According to RPBE//rev-vdW-DF2, breakdown of Al(CH3)3 already adsorbed on Al/Ir-terminated IrAl(110) into Al(CH3)2* and CH3* (remark: a bond is so stretched that an adsorbate may be little more than its pieces; the path may not begin at the reactant's pose; no saddle was found on the path) has an energy of the proposed path's top above the adsorbed reactant of 0.00 eV. According to LAK on r²SCAN geometries, SiGe (F-43m) with Pb on 6.25% of the Ge sites (1.5×10²¹ cm⁻³) (ordered alloy, periodic array of neutral dopants, at the undoped r2SCAN lattice, no spin-orbit coupling) (remark: not checked against measurements; other states lie between the host-like edges) has a calculated gap between the doped cell's filled and empty bands (at the sampled k-points) of 0.931 eV. At the r²SCAN+rVV10 level, CoCp(CO)2 adsorbed on bare anatase TiO2(101) (0.86 intact molecules per nm²) shows a deformation energy of the surface of 0.08 eV, a deformation energy of the adsorbate of 0.02 eV, an interaction energy of the deformed adsorbate and surface of -1.08 eV and a nonlocal dispersion term of the adsorption energy of -0.47 eV. According to r²SCAN+rVV10, a shorted MIM capacitor with a wurtzite AlN(0001) layer and SrIrO3(001) electrodes (IrO2 termination) (8 cation planes thick, cubic perovskite SrIrO3 strained to fit the film, single domain) (remark: not checked against measurements) has a mean out-of-plane polar cation-anion offset in the bulk of 0.59 Å. At the HSE06 on r²SCAN+rVV10 geometries level, wurtzite-structure ZnO with 4.17% of its cation sites occupied by Be (zero pressure, single Zn46Be2O48 SQS realization, uniform (no nucleation or domain walls) switching through the layered hexagonal structure) (remark: not checked against measurements) shows a switching barrier of 147.4 meV per formula unit. According to scalar-relativistic r²SCAN, the argon–tellurium neutral-atom pair in isolation (most stable electronic state found within the spin-unrestricted approach) has an expectation value of S² (0.25 Å apart) of 2.00, an expectation value of S² (0.3 Å apart) of 2.00, an expectation value of S² (0.35 Å apart) of 2.00, an expectation value of S² (0.4 Å apart) of 2.01, an expectation value of S² (0.45 Å apart) of 2.01 and an expectation value of S² (0.5 Å apart) of 2.01. According to B2GP-PLYP-D3(BJ)//ωB97X-D3(BJ), gaseous Mo(CO)6 (name: hexacarbonylmolybdenum) (remark: this method's mean absolute error is over its lab check's limit) has an adiabatic ionization energy of 8.51 eV. At the rev-vdW-DF2 on r²SCAN+rVV10 geometries level, one H2O molecule in amorphous ZrO2 (at one cell's lowest site, centred 2.34 Å from the nearest atom of the undisturbed glass, closest contact H to O 1.57 Å) (remark: not checked against measurements; a learned potential made the glass; for the intact gas, which may also react with the glass) shows a solution energy (from the free gas, negative if bound) of -0.77 eV. According to DFT-r2SCAN, a Zn atom (bonded to 4 O; 3.02 Å from the defect) at interstitial H (charge -1; as H on metal; nearest metals In at 1.8 Å, Zn at 1.8 Å, Ga at 2.8 Å, In at 2.9 Å and Zn at 3.0 Å) in amorphous InGaZnO_x (In/Ga/Zn molar ratio 4/2/3) (remark: such values missed their lab check; a learned potential made the glass; usually not the lowest form at this charge) has a quadrupole coupling C_Q of ⁶⁷Zn of 33.0 MHz and a field-gradient asymmetry η of 0.58. According to RPBE, the Σ59 (7-13)[11-2] symmetric tilt grain boundary in CsCl-type NiAl (remark: not checked against measurements) has a work of separation of 2.82 J/m². At the DFT-HSE06 level, H_i point defect near the interface of a-Al2O3 on a-In3GaZn2O8 (0.5 Å from interface 1 in a-In3GaZn2O8, bonded to 1 O for q = +1 and to 1 In + 1 Zn for q = -1) (remark: one site in one model; one charge is only metastable; its depth differs with its charge; this method missed its lab check; includes rebonding) shows a mass-weighted displacement ΔQ between the charge states (+1/-1) of 11.2 amu^½ Å. At the LAK level, N on O's site in a stack of amorphous Al2O3 between TaN(001) electrodes with 4.8 more O per nm² (2.1 Å from the electrode's outer plane at interface 1, at a site bonded to 2 Al + 1 Ta, 8.0×10¹³ per cm²) (remark: one site in one model) shows a number of Bader electrons that the electrode gains from the defect of -0.22 and a Bader charge of the N atom of -1.73 e.